Compound  Symmetry  Case  Theory  net magnetic moment μ [Bohr magnetons per atom]
CsRb₂MnO₄  I-42m, No. 121  under 1 GPa  GGA-PBEsol  0.25